Simulation summary

crystal	symmetry	functional	calculated VBM–CBM gap [eV]
magnesium tetraboride	C2/m	HSE06	0.00
Sn6CdMg5As12	I-4	HSE06	0.72
MoTaB2	P2_1/m	r²SCAN	0.00
RbIn2Te4	Cmce	HSE06	1.53